harmonic transition-state theory on RPBE//rev-vdW-DF2 run on CH3CH2I* → CH2CH2I* + H* on Ru(0001) precovered with 2.9 CH2CHCH2/nm², 1.02 nm² of surface per periodic cell (remark: the reactant is unbound in this method, so this means little) finished: log10 of the forward rate constant in s⁻¹ (200 °C) = -1.5, log10 of the forward rate constant in s⁻¹ (300 °C) = 0.9, log10 of the forward rate constant in s⁻¹ (400 °C) = 2.5
r²SCAN ΔSCF on HSE06 geometries run on Al2O3/In0.5Ga0.5As(001) stack (As-terminated substrate), As atom (bonded to 1 Ga at 2.48 Å, 1 In at 2.69 Å and 1 Al at 2.73 Å; 2.3 Å from the defect's centre; 0.8 Å into the In0.5Ga0.5As from the interface) at an As dangling bond (backed by one Al, one Ga and one In) with added OH (charge -1; spin moment 1 μB; 0.1 Å into the In0.5Ga0.5As from the interface) in a stack (remark: atoms' shifts narrowly missed their lab check; one small model of the interface; the alloy is an ordered stand-in; the mean of any spin-split line; the passivant doesn't stay bonded at the defect; the defect has rebonded away from its first site) finished: core-level As 3d binding-energy shift (relative to the same atom without the defect) = -1.17 eV
DD-RSH-CAM run on 3R-MoS2 (space group R3m), Er_{Mo} defect (remark: this method missed its lab check) finished: highest stable charge = 0.00 e
r²SCAN+rVV10 run on initially bare 4H-SiC(11-20), after adsorbing 7.5 I per nm², 1.07 nm² cell (remark: from a provisional projection) finished: mean ICOHP of the intact back bonds to Si before the modification (surface C bonded to 1 I of the added atoms) = -8.53 eV, mean ICOHP of the intact back bonds to Si after the modification (surface C bonded to 1 I of the added atoms) = -7.13 eV